First-principles data

| Formula | Space group | System | measured | Method | Remark | Result |
|---|---|---|---|---|---|---|
| monoclinic In3Al2P2N2As | Pm | under uniaxial strain of +1% in the [001] direction | - | SG4 | - | E(ε) − E(0) 0.724 meV/atom; stress along the uniaxial loading direction (positive for tension) 1.236 GPa |
| orthorhombic CoNi3Cu4 | Cmm2 | - | - | PBEsol+DMFT | - | maximum long-time d-shell magnetic moment in the paramagnetic phase 1.366 μB; largest unscreened (instantaneous) d-shell local moment 1.740 μB; effective mass enhancement 3.607 |
| MoP | P-6m2 | +2% biaxial strain in the (11-20) plane | unstrained MoP (WC type, P-6m2): a = 3.23, c = 3.2 Å; unstrained MoP (hexagonal, P-6m2): density = 7.34 g/cm³ (298 K) | DFT-r2SCAN | - | unit cell dimension a 3.273 Å; unit-cell parameter c 3.245 Å; density 7.124 g/cm3; average nearest-neighbor distance ⟨dNN⟩ 2.473 Å; distance from phosphorus to the closest atom in its first coordination shell 2.473 Å; maximum first-shell P–neighbour separation r_max 2.491 Å |
| NaAlZr2O6 | Pmm2 | - | - | DFT-r2SCAN | - | computed Eg (direct) 2.898 eV |
| trigonal SrRhO6Br | P312 | - | - | SevenNet-0+D3(BJ) (machine-learned potential) | - | lowest ω_opt(Γ) (< 0 if imaginary) 104.8 cm-1 |
| tetragonal Sn2ZrPbO6 | P4mm | - | - | DFT-r2SCAN | - | formation energy -2.1 eV per atom |
| monoclinic Ti6Sb2O | C2/m | - | - | DFT-PBEsol | - | DOS within ~0.2 eV of EF 0.843 states/eV per atom; Hill-averaged shear modulus GH 42.29 GPa; polycrystalline Young's modulus (Hill) 115.1 GPa; polycrystalline Poisson's ratio ν (Hill average) 0.361; polycrystalline longitudinal sound velocity 5.561 km/s; polycrystalline shear wave velocity 2.591 km/s |
| tetragonal Gd3Se2F4 | I4/mmm | - | - | DFT-HSE06 | - | computed bandgap 0.0 eV |
| cubic TaCo2 | Fd-3m | - | - | WC | - | DOS within ~0.2 eV of EF 1.407 states/eV per atom; degree of spin polarisation around EF -15.10 %; largest atomic spin magnetic moment 0.291 μB |
| tetragonal Fe4CoPt3 | P4/mmm | - | - | PET-OMat-S (machine-learned potential) | - | compression modulus 197 GPa |
| monoclinic CrV3P4 | Pm | - | - | PET-OMat-S (machine-learned potential) | without LO-TO splitting | highest phonon wavenumber at q = 0 (without LO–TO splitting) 439 cm-1 |
| hexagonal Cr3GaC2 | P6_3/mmc | [11-20] axis strained by +1%, remaining dimensions unchanged | - | HSEsol | - | net magnetization 1.0 μ_B/atom |
| Sn4HfS4Se6 | P3m1 | on the lattice of Sn4GeS4Se6 | - | r2SCAN+D3(BJ) | - | hole effective mass (harmonic mean over directions) 0.599 m_e |
| tetragonal BaMoO4 | I4_1/a | at p = 16 GPa | - | DFT-HSE06 | - | V/N 14 Å^3/atom |
| Mn2Ge | P63/mmc | no spin | - | DFT-PBEsol | - | DOS within ~0.4 eV of EF 1.863 states/eV per atom; ΔE vs. FM start 231.2 meV per Mn atom |
| YNiAg | Pmma | - | - | DFT-HSE06 | - | computed bandgap 0.0 eV |